Simulation summary

Nb5In intermetallic in P4/mmm was studied in PBEsol, where its volume equals 18.1 Å³ per atom. Within r²SCAN, the (010) facet of CsRbPb2Bi2 intermetallic in Imm2 (film thickness 14.0 Å) is found to have a surface energy of 0.19 J/m².